Computed values

AuSb₂ in #225 / GGA-PBEsol (remark: doubtful) / near-Fermi-level density of states (DOS, window half-width ≈ 0.2 eV) 0.320 states/eV per atom
SnSi₃ in #160 / GW (G0W0@PBE) / computed energy band gap 0.6 eV
SbSeS in C2/m / r²SCAN (remark: doubtful) / directionally averaged hole effective mass (harmonic mean) 0.355 m_e
TiNbO₄ in #119 / LAK / net magnetic moment μ 0.1 Bohr magnetons per atom
Al₂SeS in #187 / PET-OMat-S+D3(BJ) (machine-learned potential) / min. optical phonon freq. at Γ (imag. as negative) 25.97 cm-1
cubic BaZrO₃, -2% (111) biaxial strain / rigid-ion Morse (force field) / energy relative to the unstrained structure 11.79 meV atom⁻¹ / average of the two in-plane principal stresses (tension taken as positive) -6.524 GPa
WO₃ in #113, -0.75% (001) biaxial strain / GGA-PBE / computed minimum vertical band gap 1.137 eV [measured: unstrained WO3 (P21/c): smallest direct gap 3.5 eV (direct optical gap, photoelectrochemical)]
HfPtS₂Te₂, isolated sheet, uniaxially strained in-plane by +2%, normal to a shortest lattice vector / r²SCAN (remark: doubtful) / EA 4.5 eV